Computed values

## Ge(111), with one H on each top Ge atom, band of the Ge-H stretch of GeH bonded to three Ge (5 modes per cell) at the reacting site before the step Ge-H* + MoO2Cl2 → Ge-MoO2Cl* + HCl, 1.2 nm² cell
PBEsol results
ω_harm (intensity-weighted mean): 1991 cm⁻¹